K2CaBr4, (100) slab, about 12 Å thick (on the ordered crystal's own axes), with Cl for the outermost Br / PBEsol / average nearest-neighbor distance: 2.929 Å / vertical distance between the top and bottom atoms: 9.574 Å / nearest-neighbour separation between a substitutional atom and the host film: 2.730 Å
NiAgCu5 (11-20) (space group R3m), 6.5 Å film / PBEsol / WF: 4.47 eV
zircon-type TmCrO4 / N12-SX (remark: doubtful: the run may have ended in a false, metastable or unconverged electronic or spin state) / magnetic moment: 0.50 μ_B/atom
Cs2PdS2 (space group Immm) / HSE06 / a: 3.707 Å / lattice parameter b: 7.579 Å / unit-cell parameter c: 10.46 Å